Simulation summary

1. L21 Co₂TaAl(111) slab, terminated by a half layer of Al, with Co beneath: DFT (r2SCAN) work function Φ 4.54 eV
2. orthorhombic Sc₃Cu₄Si₄(001) slab (space group Immm), terminated by a half layer of Sc, with 2 Cu beneath: DFT (r2SCAN) work function Φ 3.57 eV
3. half-Heusler MgCuSn(110) slab, MgCuSn-terminated, with MgCuSn beneath: DFT (r2SCAN) work function Φ 4.29 eV
4. hexagonal Zr₅Sn₃N(101̄1) slab (space group P6₃/mcm), terminated by a half layer of ZrSn, with ZrSn and Zr beneath: DFT (r2SCAN) work function Φ 3.65 eV
5. orthorhombic AuSnIrS₃(001) slab (space group Cmcm), S-terminated, with Ir beneath: DFT (r2SCAN) work function Φ 5.59 eV
6. Ba3LaIr2O9 (space group C2/c), (001) surface, ending in half a plane of BaO over O: DFT (r2SCAN) work function Φ 3.65 eV
7. orthorhombic Fe₂CuGe₂(001) slab (space group Pmma), Ge-terminated, with Fe beneath: DFT (r2SCAN) work function Φ 4.89 eV
8. orthorhombic LuCoC₂(011) slab (space group Amm2), Co-terminated, with C beneath: DFT (r2SCAN) work function Φ 4.11 eV
9. Magnéli phase V₆O₁₁(103) slab, terminated by 2 O, with 2 O and 2 O beneath: DFT (r2SCAN) work function Φ 5.11 eV
10. L12 LuAl₃(111) slab, LuAl₃-terminated, with LuAl₃ beneath: DFT (r2SCAN) work function Φ 4.31 eV
11. tetragonal Pt₂CuIn(100) slab (space group P4/mmm), PtIn-terminated, with PtCu beneath: DFT (r2SCAN) work function Φ 4.40 eV
12. LaAu2GaSn (space group P4/nmm), (001) surface, ending in half a plane of Au over Sn: DFT (r2SCAN) work function Φ 4.36 eV
13. orthorhombic Mg₆In₅Sn(011) slab (space group Immm), terminated by a half layer of Mg, with In, Mg, In, Mg, In, Mg, In, Mg and In beneath: DFT (r2SCAN) work function Φ 3.83 eV
14. orthorhombic Bi₂CuSnS₅(001) slab (space group Cmc2₁), S-terminated, with Bi beneath: DFT (r2SCAN) work function Φ 4.26 eV
15. orthorhombic UAu₂Al(010) slab (space group Pnma), Au-terminated, with Au beneath: DFT (r2SCAN) work function Φ 4.36 eV
16. orthorhombic La₂Rh₃Sn₅(110) slab (space group Ibam), La-terminated, with 2 Sn beneath: DFT (r2SCAN) work function Φ 3.48 eV